harmonic transition-state theory on r²SCAN+rVV10//rev-vdW-DF2 predicts that the reaction Mo(N(CH3)2)4* → Mo(CH3NCH2)(N(CH3)2)3* + H* on Mo(110) precovered with 11.4 H per nm² (surface cell area 1.75 nm²) (remark: the same calculation in rev-vdW-DF2 missed its lab check on clean surfaces' barriers; may be too fast, as any rise to the separated fragments isn't counted) has a log10 of the forward rate constant in s⁻¹ (200 °C) of 6.8, a log10 of the forward rate constant in s⁻¹ (300 °C) of 7.7, a log10 of the forward rate constant in s⁻¹ (400 °C) of 8.3 and a log10 of the reaction probability per collision from the gas (300 °C, if the layer doesn't block it) of 0.0.
harmonic transition-state theory on optB88-vdW//rev-vdW-DF2 predicts that the reaction cyclo[CH2CH2CH2CH2CH]* → cyclo[CH2CH2CH2CHCH]* + H* on Si-terminated hexagonal MoSi2(10-11) (remark: the same calculation in rev-vdW-DF2 missed its lab check on barriers) has a log10 of the forward rate constant in s⁻¹ (200 °C) of -1.0, a log10 of the forward rate constant in s⁻¹ (300 °C) of 1.4, a log10 of the forward rate constant in s⁻¹ (400 °C) of 3.0 and a log10 of the backward rate constant in s⁻¹ (300 °C, per site at unit coverages) of -0.5.
harmonic transition-state theory on rev-vdW-DF2 gives the step in which adsorbed CH2C(O)CHC(C)O and adsorbed O react to give adsorbed CHC(O)CHC(C)O and adsorbed OH on Rh(211) (remark: this method missed its lab check on barriers) a log10 of the forward rate constant in s⁻¹ (200 °C, per site at unit coverages) of -4.1, a log10 of the forward rate constant in s⁻¹ (300 °C, per site at unit coverages) of -1.1, a log10 of the forward rate constant in s⁻¹ (400 °C, per site at unit coverages) of 1.0 and a log10 of the backward rate constant in s⁻¹ (300 °C, per site at unit coverages) of -0.9.
harmonic transition-state theory on r²SCAN+rVV10//rev-vdW-DF2 gives the CH3CH* fragmentation step giving CH3* + CH* on an Ru(10-15) slab (remark: the same calculation in rev-vdW-DF2 missed its lab check on barriers) a log10 of the forward rate constant in s⁻¹ (200 °C) of 3.6, a log10 of the forward rate constant in s⁻¹ (300 °C) of 5.2, a log10 of the forward rate constant in s⁻¹ (400 °C) of 6.4 and a log10 of the backward rate constant in s⁻¹ (300 °C, per site at unit coverages) of -2.2.
harmonic transition-state theory on RPBE//rev-vdW-DF2 predicts that cyclo[CH2CH2CH2CH2CHCH]* → cyclo[CH2CH2CH2CHCHCH]* + H* on C54-type TiSi2(111) with Si termination (remark: the reactant is unbound in this method, so this means little) has a log10 of the forward rate constant in s⁻¹ (200 °C) of 4.5, a log10 of the forward rate constant in s⁻¹ (300 °C) of 6.2 and a log10 of the forward rate constant in s⁻¹ (400 °C) of 7.3.
harmonic transition-state theory on RPBE//rev-vdW-DF2 predicts that the reaction H2* + F* → HF* + H* on Si-terminated tetragonal WSi2(112) has a log10 of the forward rate constant in s⁻¹ (200 °C, per site at unit coverages) of -9.8, a log10 of the forward rate constant in s⁻¹ (300 °C, per site at unit coverages) of -6.5, a log10 of the forward rate constant in s⁻¹ (400 °C, per site at unit coverages) of -4.2 and a log10 of the backward rate constant in s⁻¹ (300 °C, per site at unit coverages) of 4.4.
harmonic transition-state theory on r²SCAN+rVV10//rev-vdW-DF2 gives cyclo[C(CH)CHCHCHCH]* + * → cyclo[C(C)CHCHCHCH]* + H* over Ir(111) (remark: the same calculation in rev-vdW-DF2 missed its lab check on barriers) a log10 of the forward rate constant in s⁻¹ (200 °C) of 8.0, a log10 of the forward rate constant in s⁻¹ (300 °C) of 8.9, a log10 of the forward rate constant in s⁻¹ (400 °C) of 9.6 and a log10 of the backward rate constant in s⁻¹ (300 °C, per site at unit coverages) of 7.4.
harmonic transition-state theory on r²SCAN+rVV10//rev-vdW-DF2 predicts that the reaction Ta(NH)F* + H* → Ta(NH)* + HF* on N-terminated ε-TaN(10-11) (remark: the same calculation in rev-vdW-DF2 missed its lab check on barriers; a reactant or product has no intact minimum) has a log10 of the forward rate constant in s⁻¹ (200 °C, per site at unit coverages) of -28.8, a log10 of the forward rate constant in s⁻¹ (300 °C, per site at unit coverages) of -21.3 and a log10 of the forward rate constant in s⁻¹ (400 °C, per site at unit coverages) of -16.0.
harmonic transition-state theory on RPBE//rev-vdW-DF2 predicts that the reaction SiI2CH2CHCH2* → SiICH2CHCH2* + I* on Si-terminated NiSi2(111) has a log10 of the forward rate constant in s⁻¹ (200 °C) of 6.5, a log10 of the forward rate constant in s⁻¹ (300 °C) of 7.6, a log10 of the forward rate constant in s⁻¹ (400 °C) of 8.4 and a log10 of the backward rate constant in s⁻¹ (300 °C, per site at unit coverages) of 4.1.
harmonic transition-state theory on RPBE//rev-vdW-DF2 predicts that the surface reaction CH3C(CH2)NC_ads → CH3C(CH2)N_ads + C_ads at the Ni/Si-terminated (111) surface of NiSi (remark: the surface itself rearranges; the barrier may be far too high, as the path may not begin at the reactant's lowest pose) has a log10 of the forward rate constant in s⁻¹ (200 °C) of 2.1, a log10 of the forward rate constant in s⁻¹ (300 °C) of 4.2, a log10 of the forward rate constant in s⁻¹ (400 °C) of 5.7 and a log10 of the backward rate constant in s⁻¹ (300 °C, per site at unit coverages) of 0.5.
harmonic transition-state theory on RPBE//rev-vdW-DF2 gives the reaction Cu(dmap)2* → Cu(dmap)* + dmap* on Al-terminated θ-CuAl2(001) precovered with 15.9 Al per nm² (1.83 nm² cell, dmap: 1-dimethylamino-2-propoxide) (remark: an adsorbed state may be short-lived; the surface itself rearranges; may be too fast, as any rise to the separated fragments isn't counted) a log10 of the forward rate constant in s⁻¹ (200 °C) of 8.0, a log10 of the forward rate constant in s⁻¹ (300 °C) of 8.6 and a log10 of the forward rate constant in s⁻¹ (400 °C) of 9.0.
harmonic transition-state theory on optB88-vdW//rev-vdW-DF2 gives dissociation of adsorbed CH3CHCH2 into adsorbed CH3CHCH and an adsorbed H atom on Al-terminated γ-TiAl(110) (remark: the same calculation in rev-vdW-DF2 missed its lab check on barriers) a log10 of the forward rate constant in s⁻¹ (200 °C) of 6.4, a log10 of the forward rate constant in s⁻¹ (300 °C) of 7.2, a log10 of the forward rate constant in s⁻¹ (400 °C) of 7.8, a log10 of the backward rate constant in s⁻¹ (300 °C, per site at unit coverages) of 3.6 and a log10 of the reaction probability per collision from the gas (300 °C) of -5.0.